DFT results

compound & symmetry & case & theory & remark & surface energy [J/m²] & measured \\
\hline
ordered In₀.₇₅Al₀.₂₅N(11-20) surface & P3m1, no. 156 & film thickness 5.1 Å & PBEsol & - & 1.5 & - \\
LiCuClBr(11-20) surface & P3m1, no. 156 & film thickness 15.5 Å & r2SCAN+D3(BJ) & doubtful: it includes the strain energy of another functional's geometry & 0.2 & - \\
MoNi & P4/mmm & (110) surface, 11.1 Å film & PBE & doubtful: it includes the strain energy of another functional's geometry & 2.5 & - \\
Ni2GaSb & Pmn21 & (100) surface, 7.3 Å film & PET-OMat-S (machine-learned potential) & - & 1.0 & - \\
lithium fluoride (LiF) & - & (001) slab, film thickness 16.0 Å & rSCAN & doubtful: it includes the strain energy of another functional's geometry & 0.5 & LiF (Fm-3m): surface energy 0.34 J/m² (single crystal) \\
LiInO2 & I41/amd & (100) surface, 8.7 Å film & PBE+rVV10L & doubtful: it includes the strain energy of another functional's geometry & 0.8 & - \\
Sc₂AlN₃(10-10) surface & P-3m1, no. 164 & film thickness 10.8 Å & PBE & - & 2.9 & - \\
Zr2NiP & P21/m & (010) surface, 5.5 Å film & MACE-MPA-0 (machine-learned potential) & - & 1.9 & - \\
tungsten (W) & - & (110) slab, film thickness 17.9 Å & r2SCAN & doubtful: it includes the strain energy of another functional's geometry & 3.4 & W (Im-3m): mean surface energy 2.8 J/m² (crystal-vapor) \\
tetragonal diiron boride(101) surface & - & film thickness 8.0 Å & MACE-MPA-0 (machine-learned potential) & - & 2.7 & - \\
AuAg3 & P63/mmc & (0001) surface, 4.8 Å film & PET-OMAD-S (machine-learned potential) & - & 0.9 & - \\
Ag₃Pt(111) surface & Pm-3m, no. 221 & film thickness 9.3 Å & PET-OMat-S (machine-learned potential) & - & 0.9 & - \\
rock-salt lead selenide(001) surface & - & film thickness 18.5 Å & r2SCAN & doubtful: it includes the strain energy of another functional's geometry & 0.2 & - \\
ordered Hf₀.₂₅Zr₀.₇₅(11-20) surface & P-6m2, no. 187 & film thickness 9.5 Å & SevenNet-0 (machine-learned potential) & - & 1.6 & - \\
CoPt₂Ni(110) surface & Pmmm, no. 47 & film thickness 4.3 Å & BLYP & doubtful: it includes the strain energy of another functional's geometry & 1.3 & - \\
Si₅C(100) surface & Imm2, no. 44 & film thickness 5.3 Å & PET-OMat-S (machine-learned potential) & - & 1.4 & - \\